DFT results

clean (0001) face of Al2O3 in the alpha phase, C atom (in C2H6ClSi; bonded to 3 H and Si; C-Si 1.83 Å) of reacted SiMe2Cl2 (split into C2H6ClSi (on O) and Cl (on Al)), adsorbed at a surface density of 0.73 × 10¹⁴ per cm² by r²SCAN on r²SCAN+rVV10 geometries (remark: other products may be lower) -> Bader charge of C (ground state) -0.83 e, Bader charge of C (with the core hole, counting its charge) -1.47 e, adsorbate's gain of Bader electrons with the core hole (which overstates the charge transfer) 0.10
Ir(111) slab with a p(2×2) array of O adatoms in threefold fcc positions (¼ monolayer), C atom (bonded to 3 H and B; one of 3 alike) of intact adsorbed BMe3, adsorbed at a surface density of 0.98 × 10¹⁴ per cm² by r²SCAN on r²SCAN+rVV10 geometries -> Bader charge of C (ground state) -0.59 e, Bader charge of C (with the core hole, counting its charge) -1.33 e, adsorbate's gain of Bader electrons with the core hole (which overstates the charge transfer) 0.27